Simulation summary

InGa5Sb3BiAs2 (space group #6) was studied in DFT (r2SCAN), where its enthalpy of mixing ΔH_mix from the Pmm2 end members InGa5Sb3As3 and InGa5Sb3Bi3 equals 6.762 meV per atom.